rev-vdW-DF2//r2SCAN+rVV10 predicts that tetrakis(dimethylamido)hafnium adsorbed on a full inhibitor layer of benzoic acid (bound by PhCOOH → C7H5O2* + ½ H2; 2.0 per nm²) on bare W(110) (1.48 nm² cell) (remark: not checked against measurements) has an energy of molecular adsorption, with negative values meaning bound of -0.76 eV.